Computed values

compound	symmetry	case	method	shortest Co–Se bond length, q = +2 [Å]	shortest Co–Se bond length, q = +1 [Å]
γ-InSe	R3m	interstitial Co	r2SCAN+rVV10	2.36	2.56